{"formula": "SrHfTe6 (strontium hafnium telluride)", "sg": "Amm2", "case": "isolated sheet, 2 layers", "xc": "DFT-LDA", "remark": "doubtful", "work function [eV]": 5.28}
{"formula": "Ce3ZrO8", "sg": "Pm-3m", "xc": "GGA-PBE", "remark": "doubtful: it includes the strain energy of another functional's geometry", "enthalpy of mixing ΔH_mix from the Fm-3m end members CeO2 and ZrO2 [meV/atom]": 31.66}
{"formula": "germanium(II) sulfide", "case": "neutral S vacancy defect (VS) in a sheet, 32-atom cell, Ge-rich", "xc": "SCAN", "remark": "doubtful: it includes the strain energy of another functional's geometry", "defect formation energy [eV]": 1.92}
{"formula": "MgCd2Hg3O6 (magnesium cadmium mercury oxide)", "sg": "Cm", "xc": "SevenNet-l3i5 (machine-learned potential)", "Debye temperature (elastic) [K]": 179.1}
{"formula": "GeSi3", "sg": "R3m", "case": "(11-20) surface, 3.9 Å film, hydrogen-capped", "xc": "HSE06@PBE", "electron affinity χ [eV]": 2.59}
{"formula": "metallic silver", "case": "(111)-cut slab, about 9 Å thick, with Cu for the outermost Ag", "xc": "r²SCAN", "work function [eV]": 4.53}
{"formula": "(0 0 1) rock-salt barium monoselenide surface", "sg": "Fm-3m", "case": "13.1 Å film", "xc": "HSE06@PBE", "calculated direct gap E_g,dir [eV]": 2.721, "expt.": "bulk BaSe (NaCl structure, Fm-3m): smallest direct gap = 3.66 eV (2 K, at X)"}
{"formula": "yttrium hexaboride", "sg": "Pm-3m", "case": "Hf substitutional on Y (HfY), 1 in 8", "xc": "r²SCAN", "remark": "doubtful: it includes the strain energy of another functional's geometry", "ΔE_sub [eV]": 2.98}
{"formula": "ordered Ge0.5SiSn0.5C", "sg": "I-4m2", "case": "Bi substitutional on Sn (BiSn), 1 in 5", "xc": "DFT-LDA", "density of states N(E) averaged over approximately E_F ± 0.4 eV [states/eV per atom]": 0.169}
{"formula": "(0 0 1) ordered CoGe0.5Si0.5 surface", "sg": "P21", "case": "9.0 Å film", "xc": "WC", "work function [eV]": 4.42}
{"formula": "ZrNbC2 (zirconium niobium carbide)", "sg": "R-3m", "case": "(11-20) surface, 4.9 Å film", "xc": "GGA-PBE", "density of states N(E) averaged over approximately E_F ± 0.2 eV [states/eV per atom]": 0.549}
{"formula": "CsI", "case": "(110) film, about 11 Å thick, with Rb for the outermost Cs", "xc": "GGA-PBE", "valence band maximum below the vacuum level [eV]": 5.29}
{"formula": "NaAuF4", "sg": "I4/mcm", "case": "neutral Au vacancy, 24-atom cell, from the pure elements", "xc": "SevenNet-0 (machine-learned potential)", "defect formation energy [eV]": 4.35}
{"formula": "InGa2P2As", "sg": "Imm2", "case": "(100) surface, 8.1 Å film", "xc": "GGA-PBEsol", "valence band maximum below the vacuum level [eV]": 5.17}
{"formula": "SiGe", "sg": "C2/c", "case": "(001) surface, 7.2 Å film, hydrogen-capped", "xc": "r²SCAN", "electron affinity χ [eV]": 3.48}
{"formula": "(10-10) hexagonal close-packed yttrium surface", "case": "9.3 Å film", "xc": "DFT-LDA", "work function [eV]": 3.56, "expt.": "Y (P63/mmc): work function = 3.07 eV (thermionic)"}
{"formula": "Al5GaN6", "sg": "P31m", "case": "(10-10) surface, 4.7 Å film", "xc": "PET-OMat-S (machine-learned potential)", "specific surface energy [J/m²]": 2.30}
{"formula": "Fe2PtPd intermetallic", "sg": "Pmmm", "case": "(1 1 0) surface, 6.5 Å film", "xc": "vdW-DF", "magnetic moment per atom [Bohr magnetons per atom]": 1.69}
{"formula": "IrSeTe", "sg": "R3", "case": "neutral Se vacancy (site 2 of 2), 24-atom cell, from the pure elements", "xc": "PET-OMat-S (machine-learned potential)", "defect formation energy [eV]": 1.27}
{"formula": "NbWMo intermetallic", "sg": "Fmm2", "case": "(0 1 0) surface, 6.7 Å film", "xc": "DFT-LDA", "density of states N(E) averaged over approximately E_F ± 0.2 eV [states/eV per atom]": 1.031}
{"formula": "CaSiTe3", "sg": "R3m", "case": "isolated sheet, 1 layer", "xc": "rev-vdW-DF2", "average nearest-neighbor distance [angstrom]": 2.907, "separation of the outermost nuclei along the surface normal [angstrom]": 7.610, "length of lattice vector a [angstrom]": 3.947}
{"formula": "AlIn5P3As3", "sg": "Cm", "xc": "r²SCAN", "density [g/cm³]": 4.873, "average nearest-neighbor distance [angstrom]": 2.533, "length of lattice vector a [angstrom]": 21.81, "length of lattice vector b [angstrom]": 4.188, "lattice parameter c [angstrom]": 7.269, "β angle of the conventional unit cell [deg]": 109.4}
{"formula": "Cd3SSeTe", "sg": "P3m1", "case": "neutral Cd vacancy defect (VCd) (next to 1 S and 3 Te), 24-atom cell", "xc": "GGA-PBE", "mean radial shift ⟨Δr⟩ of the defect's first neighbours (negative if inward) [angstrom]": -0.278, "largest displacement magnitude among host-lattice atoms [angstrom]": 0.330}
{"formula": "(11-20) ordered InP0.5As0.5 surface", "sg": "P3m1", "case": "4.3 Å film", "xc": "WC", "electron affinity χ [eV]": 3.46}